## Ir2CoAl4 (space group P4/mmm, No. 123)
r2SCAN+rVV10 results
calculated energy band gap: 0.00 eV